We ran PBEsol+SOC on HfTiN2 (P4/mmm) and found that its highest phonon energy is 81 meV.

When the vanadium gold gallium carbide V₄AuGaC₂ (P6̄m2, hexagonal) is calculated with PBEsol+SOC, the highest phonon energy is 92 meV.

When ScNiSi3 (Cmmm) is calculated with r²SCAN, the highest phonon energy is 62 meV.

We ran r²SCAN on the yttrium nickel phosphide YNiP (P6₃/mmc, hexagonal) and found that its highest phonon energy is 47 meV.

We ran PBEsol+SOC on YbZn2P2 (P-3m1) and found that its highest phonon energy is 41 meV.

When NbW₅ intermetallic (Cmmm, orthorhombic) is calculated with r²SCAN, the highest phonon energy is 33 meV.

When TmPt₂Sn intermetallic (P6₃/mmc, hexagonal) is calculated with r²SCAN, the highest phonon energy is 24 meV.

When the yttrium platinum arsenide YPtAs (P6₃/mmc, hexagonal) is calculated with r²SCAN, the highest phonon energy is 31 meV.